Simulation summary

gas-phase ion-pair formation e⁻ + Ga(NMe2) → Ga⁺ + NMe2⁻ + e⁻ by r2SCAN-D4//ωB97X-D3(BJ) (remark: not checked against measurements) => thermochemical threshold E_th(0 K) 8.74 eV
gas-phase ion-pair formation e⁻ + ZrCl3(NEt2) → ZrCl3⁻ + NEt2⁺ (rearranged) + e⁻ by B2GP-PLYP-D3(BJ)//ωB97X-D3(BJ) (remark: not checked against measurements; a ground state's spin is unsure; spin-contaminated) => thermochemical threshold E_th(0 K) 7.81 eV
gas-phase reaction e + Si2HCl5 → SiCl3SiHCl + Cl⁺ + 2e, parent molecule: pentachlorodisilane by B2GP-PLYP-D3(BJ)//ωB97X-D3(BJ) (remark: not checked against measurements) => thermochemical threshold E_th(0 K) 17.42 eV
Fe(CO)2⁺ + I + 2e⁻ channel in electron ionization of gaseous FeI(CO)2 by PBE0-D3(BJ)//ωB97X-D3(BJ) (remark: not checked against measurements) => thermochemical threshold E_th(0 K) 9.50 eV
gas-phase reaction e + ScCl3(OH2) → ScCl2(OH2) + Cl⁺ + 2e by ωB97M-V//ωB97X-D3(BJ) (remark: not checked against measurements) => thermochemical threshold E_th(0 K) 18.11 eV
gas-phase dissociative electron attachment e⁻ + C4F10 → n-C3F7⁻ + CF3, parent molecule: decafluorobutane by B2GP-PLYP-D3(BJ)//ωB97X-D3(BJ) (remark: not checked against measurements) => thermochemical threshold E_th(0 K) 1.82 eV
the gas-phase dissociative ionization e⁻ + WF5Cl → WF4Cl⁺ + F + 2 e⁻ by r2SCAN-D4//ωB97X-D3(BJ) (remark: not checked against measurements) => thermochemical threshold E_th(0 K) 13.57 eV
gas-phase ion-pair formation e⁻ + Ir(C5Me5)(cod) → Ir(C5Me5)⁻ + cod⁺ + e⁻, cod: 1,5-cyclooctadiene by ωB97M-V//ωB97X-D3(BJ) (remark: not checked against measurements) => thermochemical threshold E_th(0 K) 12.85 eV